DFT (r2SCAN) predicts that IrInSb in F-43m has a formation energy of -0.27 eV per atom.
DFT (r2SCAN) gives Ba$_{8}$Hf$_{3}$Sb$_{4}$O$_{24}$ in Pm-3m a formation energy of -2.87 eV per atom.
DFT (r2SCAN) gives HfTa$_{3}$Ni$_{2}$ in Fmm2 a formation energy of -0.25 eV per atom.
DFT (r2SCAN) predicts that Ti$_{13}$Si$_{3}$B$_{20}$ in P-6m2 has a formation energy of -1.02 eV per atom.
DFT (r2SCAN) gives AlSn$_{3}$SbI$_{8}$Cl$_{4}$ in P-3 a formation energy of -0.81 eV per atom.
DFT (r2SCAN) gives W16C16H in Fmm2 (no spin) a formation energy of -0.15 eV per atom.
In experiments on CaSiO3 (phase not stated), the formation enthalpy is -1630 kJ/mol (298 K). DFT (r2SCAN) gives CaSiO3 in C2/c a formation energy of -3.23 eV per atom.
DFT (r2SCAN) gives RbMgBO3 in P213 a formation energy of -2.62 eV per atom.
DFT (r2SCAN) predicts that Pt3Hg2Bi2 in Cmcm has a formation energy of -0.04 eV per atom.
r2SCAN+rVV10 predicts that CaY$_{10}$HfON$_{11}$ in P4/mmm has a formation energy of -2.13 eV per atom.
DFT (PBEsol) predicts that CaY$_{4}$N$_{4}$ in P2/m has a formation energy of -1.56 eV per atom.
DFT (r2SCAN) predicts that YAl$_{3}$C$_{3}$ in Pbca has a formation energy of -0.43 eV per atom.
DFT (r2SCAN) predicts that MgIr$_{3}$GeSb in Pnma (non-spin-polarized) has a formation energy of -0.23 eV per atom.
DFT (LDA) gives WReAl2Ge2 in P4mm a formation energy of -0.19 eV per atom.
r2SCAN+U+rVV10 predicts that NiSe$_{2}$O$_{7}$ in C2/c has a formation energy of -0.77 eV per atom.
r2SCAN+rVV10 predicts that Rh2Ga3As4 in P-4m2 has a formation energy of -0.28 eV per atom.
DFT (r2SCAN) predicts that Pt3InSn5 in C2/c has a formation energy of -0.49 eV per atom.
r2SCAN+rVV10 predicts that Ta2VO6 in P42/mnm has a formation energy of -3.02 eV per atom.
DFT (r2SCAN) gives Pb$_{3}$O$_{5}$ in Cmce a formation energy of -1.00 eV per atom.
DFT (r2SCAN) gives Mg2InSbO6 in R3 a formation energy of -2.25 eV per atom.
DFT (r2SCAN) predicts that W$_{13}$PbAs$_{2}$ in P4/mmm has a formation energy of 0.04 eV per atom.
DFT (r2SCAN) gives SrPdSe in I4/mmm a formation energy of -1.15 eV per atom.
DFT (r2SCAN) gives Zr$_{2}$TeO$_{6}$ in P2$_{1}$/c a formation energy of -2.83 eV per atom.
DFT (r2SCAN) predicts that AlGe$_{2}$ in I4$_{1}$/amd has a formation energy of 0.13 eV per atom.